Simulation summary

[BEEF-vdW on rev-vdW-DF2 geometries] bare monoclinic HfO2(001), ordered monolayer of the thiol C6H5F9S (R-SH → RS* + H*, R = 1H,1H,2H,2H-perfluorohexyl, H* on a surface anion), 1.9 molecules per nm², 1 per cell (remark: not checked against measurements; the surface may rebuild to a lower form; includes a rearrangement of the surface): reaction energy per molecule (from the uncoated surface and the gas, negative if favourable) = -1.71 eV
[rev-vdW-DF2//r2SCAN+rVV10] (110)-oriented CuI surface, reaction Cu(CH3)* → Cu vacancy + Cu(CH3)(g) at a top Cu atom (originally bonded to 3 I), surface unit cell of 1.52 nm² (remark: not checked against measurements; includes a rearrangement of the surface; the vacancy's form may be peculiar to r2SCAN+rVV10): desorption energy of the etch product = 2.21 eV
[harmonic transition-state theory on RPBE//rev-vdW-DF2] elementary step CH3CH2OH(ads) → CH3CHOH(ads) + H(ads) on Mo(110) at a toluene precoverage of 1.1 nm⁻², 1.75 nm² surface supercell: log10 of the forward rate constant in s⁻¹ (200 °C) = 4.9, log10 of the forward rate constant in s⁻¹ (300 °C) = 6.2, log10 of the forward rate constant in s⁻¹ (400 °C) = 7.1, log10 of the backward rate constant in s⁻¹ (300 °C, per site at unit coverages) = 3.9
[PBEsol on rescaled r2SCAN geometries] TaN (Fm-3m, #225), free-standing (111) nanofilm (thickness 0.64 nm), atomic layers: 5, termination: Ta on both faces (remark: this method missed its lab check on elements' work functions): work function = 4.95 eV
[LAK on r2SCAN geometries] amorphous In-Ga-Zn-O (In:Ga:Zn = 2:1:1), In atom (neighbours O at 2.02, 2.11, 2.17, 2.17 and 2.39 Å; nearest metal In at 3.14 Å; 4.36 Å from the defect) at an O vacancy with one H 3.4 Å away (charge 0; as H on metal; the missing O was bonded to 3 In and 1 Zn; the metals nearest to the vacant site are Ga at 1.7 Å, In at 1.8 Å, In at 2.3 Å, Zn at 2.9 Å and In at 3.6 Å) (remark: not checked against measurements; a learned potential made the glass; the isotropic part lacks core polarization; this form is never the stable one in HSE06): isotropic ¹¹⁵In hyperfine coupling = 100 MHz, principal ¹¹⁵In hyperfine value (smallest in size) = 98.0 MHz, principal ¹¹⁵In hyperfine value (middle in size) = 98.0 MHz, principal ¹¹⁵In hyperfine value (largest in size) = 104 MHz
[HSE06] C-type Y2O3, Si_Y–Zr_Y pair, lowest formation energy configuration for each q (remark: not checked against measurements): relaxation volume (charge -1, Fermi level at the valence band top) = -0.1 Å³, relaxation volume (charge -1, Fermi level at the conduction band bottom) = -4.8 Å³
[r2SCAN with HSE06 band edges] Aurivillius-phase SrBi2Ta2O9 (Cmc21), C on Ta's site, in the growth that favours it most, with chemical potentials relative to the elements of -2.8 eV for C and -8.53 eV for Ta (remark: not checked against measurements): formation energy with Fermi level at valence band top (charge +3) = -0.07 eV, formation energy with Fermi level at valence band top (charge +2) = 1.22 eV, formation energy with Fermi level at valence band top (charge +1) = 2.61 eV, formation energy with Fermi level at valence band top (charge -1) = 4.47 eV, formation energy with Fermi level in mid gap = 2.59 eV
[HSE06 ΔSCF on r2SCAN geometries] amorphous In-Ga-Zn-O (In:Ga:Zn = 1:1:4), O atom (neighbours Ga at 1.91 Å (which has 4 O), Ga at 1.94 Å (4 O), Zn at 2.04 Å (4 O), In at 2.28 Å (5 O); 3.13 Å from the defect) at an O vacancy holding one H (charge +1; as H on metal; the missing O was bonded to 2 In and 2 Zn; nearest metals In at 1.9 Å, Zn at 2.0 Å, Zn at 2.2 Å, In at 3.0 Å and Ga at 3.0 Å) (remark: not checked against measurements; a learned potential made the glass; without the cell's charged background, about 0.2 eV higher per unit of positive charge): core-level O 1s binding-energy shift (relative to its element's mean in the defect-free film) = 0.84 eV
[r2SCAN] cubic GaAs, Cu_Ga–N_As pair, lowest formation energy configuration for each q (remark: the spin is unsure): relaxation volume (charge 0) = -34.0 Å³, slope of the formation energy with tensile biaxial strain in the (001) plane (charge 0) = 176 meV/%, slope of the formation energy with tensile strain under uniaxial stress along [110] (charge 0, minimum over orientations) = 58 meV/%, slope of the formation energy with tensile strain under uniaxial stress along [110] (charge 0, maximum over orientations) = 115 meV/%
[ωB97X-D3(BJ)] ZrCl4 + HBr → ZrBrCl3 + HCl TS (protolysis, gas phase), along the singlet reaction coordinate: magnitude of the imaginary frequency = 395 cm-1, total Hirshfeld charge on the first reactant's atoms = -0.02 e
[r2SCAN+rVV10 on rev-vdW-DF2 geometries] adsorbate-free Rh(111) surface, ordered monolayer of the thiol C6H5F9S (R-SH → RS* + ½ H2, R = 1H,1H,2H,2H-perfluorohexyl), coverage 3.22 molecules nm⁻², 2 per surface cell (remark: not checked against measurements): reaction energy per molecule (from the uncoated surface and the gas, negative if favourable) = -2.71 eV, work function of the uncoated surface = 5.24 eV
[HSE06] ordered Hf0.5Zr0.5O2 (Pc, #7), point defect Al_Hf, spin-polarized, total moment 1 μB at charge state 0 and 0 μB at charge state -1 (remark: the same atoms are lower as another defect): mass-weighted displacement ΔQ between the charge states (0/-1) = 3.14 amu^½ Å, largest displacement of an atom between the charge states (0/-1) = 0.21 Å
[transition-state theory with Eckart tunneling on PBE0-D3(BJ)//ωB97X-D3(BJ)] gas-phase formation of RuH2Cl2 and SiH3Cl from RuHCl3 and SiH4 via ligand exchange (remark: not checked against measurements; a ground state's spin is unsure; spin-contaminated; needs a change of spin, so may be far slower; a path in another spin may be far faster): log10 of the rate constant in cm³ molecule⁻¹ s⁻¹ (100 °C, singlet path, high-pressure limit) = -13.6, log10 of the rate constant in cm³ molecule⁻¹ s⁻¹ (200 °C, singlet path, high-pressure limit) = -13.5, log10 of the rate constant in cm³ molecule⁻¹ s⁻¹ (300 °C, singlet path, high-pressure limit) = -13.4, log10 of the rate constant in cm³ molecule⁻¹ s⁻¹ (400 °C, singlet path, high-pressure limit) = -13.4
[HSE06] monoclinic ZrO2 (P2_1/c, #14), interstitial Pd diffusion, path: the lowest for long-range travel within one plane, charge +2 (remark: not checked against measurements): migration barrier = 3.54 eV, migration volume (positive if pressure raises the barrier) = 10.4 Å³, slope of the migration barrier with tensile biaxial strain in the (001) plane = 199 meV/%, slope of the migration barrier with tensile strain under uniaxial stress along [100] = -23 meV/%
[harmonic transition-state theory on RPBE//rev-vdW-DF2] reaction Ir(C2H4)2(acac)* + H* → Ir(C2H4)2* + Hacac* on Ir(100), Hacac: acetylacetone (enol), acac: acetylacetonate (remark: the saddle is only one stage's, and another may be higher; DFT didn't follow the whole path; an earlier saddle may be higher): log10 of the forward rate constant in s⁻¹ (200 °C, per site at unit coverages) = 2.8, log10 of the forward rate constant in s⁻¹ (300 °C, per site at unit coverages) = 4.6, log10 of the forward rate constant in s⁻¹ (400 °C, per site at unit coverages) = 5.9
[RPBE] interstitial H diffusion along the (101) twin boundary in MnP-type NiSi (remark: not checked against measurements; some host atoms leave their sites in the lowest form): migration barrier (along [010]) = 0.69 eV, migration barrier (along [-101]) = 0.82 eV, migration barrier in the easiest direction minus the bulk's = 0.43 eV, migration barrier in the easiest direction minus the bulk's, plus the segregation energy = -0.25 eV